Crystal; Space group; Method; Remark; Energy of mixing from CdSe and HgSe in the Fm-3m structure [meV/atom]
Cd3HgSe4; Pm-3m, #221; SevenNet-0 (machine-learned potential); doubtful: the cell and its end members may not have kept one structure; 5.912